First-principles data

slab of Pca2_1 Hf0.5Zr0.5O2(111) in contact on both sides with the (111) surface of short-circuited platinum electrodes, 6 cation planes thick, ordered alloy, fcc Pt strained to fit the film, abrupt single-domain model, polarization counted from cubic fluorite, with 1 O removed for each outermost cation at its top interface, polarized toward the top interface
functional: PBEsol on r2SCAN+rVV10 geometries
remark: not checked against measurements; an electrode reconstructed; the film became polar in the plane at an interface
normal component of the electric field within the film (negative if directed against the polarisation): -5.9 MV/cm

slab of Pca2_1 HfO2(111) in contact on both sides with the (111) surface of short-circuited chromium electrodes, single-domain ferroelectric 6 cation planes thick, misfit taken up by straining bcc Cr, abrupt interfaces, taking P = 0 for cubic fluorite
functional: r2SCAN+rVV10
remark: not checked against measurements; the electrode is strained by up to 5.6%; sensitive to spin
normal component of the electric field within the film (negative if directed against the polarisation): 3.2 MV/cm

shorted FeCAP made of (001)-oriented Pca21 ZrO2 and Mo(110) electrodes, 8 cation planes thick, bcc Mo strained to fit the film, abrupt single-domain model, polarization counted from cubic fluorite, with 1/2 O added for each outermost cation at its top interface, polarized toward the top interface
functional: RPBE on r2SCAN+rVV10 geometries
remark: not checked against measurements
normal component of the electric field within the film (negative if directed against the polarisation): -0.1 MV/cm

short-circuited TaN(111)/Hf0.5Zr0.5O2(001)/TaN(111) capacitor with a polar Pca2_1 film and Ta-terminated electrodes, 8 cation monolayers, chemically ordered, rocksalt TaN epitaxially strained to the ferroelectric, atomically sharp interfaces, monodomain, P referenced to the Fm-3m fluorite phase
functional: TASK on r2SCAN+rVV10 geometries
remark: not checked against measurements; an electrode reconstructed
normal component of the electric field within the film (negative if directed against the polarisation): 5.3 MV/cm

MFM capacitor of tetragonal (P4mm) PbZr0.5Ti0.5O3 (001) with its Ir-terminated IrAl(001) top and bottom electrodes shorted, 16 cation planes thick, ending in (Zr,Ti)O2 below and PbO above, ordered alloy, CsCl-type IrAl strained to fit the film, abrupt single-domain model, polarized toward the top interface
functional: TASK on r2SCAN+rVV10 geometries
remark: not checked against measurements; the electrode is strained by up to 5.7%; sensitive to the k-mesh
normal component of the electric field within the film (negative if directed against the polarisation): -0.5 MV/cm

wurtzite AlN(0001) slab between two TiC(110) contacts held at equal potential, single-domain film of 8 cation layers, rocksalt TiC strained to the film lattice
functional: RPBE on r2SCAN+rVV10 geometries
remark: not checked against measurements; an electrode reconstructed; an interface reacted
normal component of the electric field within the film (negative if directed against the polarisation): -2.3 MV/cm

metal-ferroelectric-metal stack of (001)-oriented Pca2_1 HfO2 and Si-terminated WSi2(001) at zero bias, 8 cation planes thick, tetragonal WSi2 strained to fit the film, abrupt single-domain model, polarization counted from cubic fluorite
functional: PBEsol on r2SCAN+rVV10 geometries
remark: not checked against measurements
normal component of the electric field within the film (negative if directed against the polarisation): 5.3 MV/cm

shorted FeCAP made of (001)-oriented Pca21 Hf0.5Zr0.5O2 and Mo(110) electrodes, thickness 8 cation layers, ordered alloy, bcc-Mo strained to the film's in-plane lattice, single domain, abrupt interfaces, cubic fluorite as the polarization reference, top interface enriched by 1/2 H per outermost cation, polarization pointing down
functional: PBEsol on r2SCAN+rVV10 geometries
remark: not checked against measurements
normal component of the electric field within the film (negative if directed against the polarisation): -0.1 MV/cm

shorted FeCAP made of (001)-oriented Pca21 Hf0.5Zr0.5O2 and Hf(0001) electrodes, hcp hafnium strained onto a cation-ordered film of 8 cation planes, sharp-interface monodomain model, polarization relative to the cubic CaF₂-type structure
functional: PBEsol on r2SCAN+rVV10 geometries
remark: not checked against measurements; the electrode is strained by up to 5.1%
normal component of the electric field within the film (negative if directed against the polarisation): 3.1 MV/cm

a shorted capacitor of polar (Pca21) ZrO2 (001) between Si-ended CoSi2(001) electrodes, 8 cation planes thick, fluorite-type CoSi2 strained to fit the film, abrupt single-domain model, polarization counted from cubic fluorite
functional: RPBE on r2SCAN+rVV10 geometries
remark: not checked against measurements
normal component of the electric field within the film (negative if directed against the polarisation): 0.4 MV/cm

short-circuited RuAl(110)/Hf0.5Zr0.5O2(001)/RuAl(110) capacitor with a ferroelectric Pca2_1 film, 8 cation planes thick, ordered alloy, CsCl-type RuAl strained to fit the film, abrupt single-domain model, polarization counted from cubic fluorite, with 1 O added for each outermost cation at its top interface, polarized toward the top interface
functional: RPBE on r2SCAN+rVV10 geometries
remark: not checked against measurements
normal component of the electric field within the film (negative if directed against the polarisation): -0.3 MV/cm

(001)-oriented ferroelectric BaTiO3 film (P4mm) sandwiched between short-circuited VN(001) electrodes, 16 cation planes thick, ending in TiO2 below and BaO above, rock-salt VN strained to fit the film, abrupt single-domain model, polarized away from the top interface
functional: r2SCAN+rVV10
remark: not checked against measurements; carriers spilled into the film in r2SCAN+rVV10, so barriers and fields reflect a pinned band edge, not the interface
normal component of the electric field within the film (negative if directed against the polarisation): 1.1 MV/cm

Ru(0001)/w-Al0.67Sc0.33N(0001)/Ru(0001) junction in short circuit, 8 cation planes thick, ordered alloy with zigzag chains of the rarer cation, hcp Ru strained to fit the film, abrupt single-domain model, with 1/3 N removed for each outermost cation at its top interface, polarized toward the top interface
functional: LDA on r2SCAN+rVV10 geometries
remark: not checked against measurements
normal component of the electric field within the film (negative if directed against the polarisation): -2.8 MV/cm

slab of Pca2_1 Hf0.5Zr0.5O2(111) in contact on both sides with the (111) surface of short-circuited rhodium electrodes, 6 cation planes thick, ordered alloy, fcc Rh strained to fit the film, abrupt single-domain model, polarization counted from cubic fluorite, with 1/2 O added for each outermost cation at its top interface, polarized toward the top interface
functional: RPBE on r2SCAN+rVV10 geometries
remark: not checked against measurements
normal component of the electric field within the film (negative if directed against the polarisation): 4.0 MV/cm

(0001)-oriented wurtzite Zn0.67Mg0.33O between short-circuited carbon-terminated TiC(111) electrodes, single-domain film of 8 cation layers, zigzag-chain ordering of the minority cation, NaCl-type TiC coherently strained to the film
functional: LDA on r2SCAN+rVV10 geometries
remark: not checked against measurements; the electrode is strained by up to 6.1%; an electrode reconstructed; an interface reacted; a band edge may be pinned at the Fermi level
normal component of the electric field within the film (negative if directed against the polarisation): -5.9 MV/cm

shorted MIM capacitor with a wurtzite Al0.67Sc0.33N(0001) dielectric and W(110) electrodes, 8 cation planes thick, ordered alloy with zigzag chains of the rarer cation, bcc W strained to fit the film, abrupt single-domain model, with 1 N added for each outermost cation at its top interface, polarized away from the top interface
functional: TASK on r2SCAN+rVV10 geometries
remark: not checked against measurements; an electrode reconstructed
normal component of the electric field within the film (negative if directed against the polarisation): -7.2 MV/cm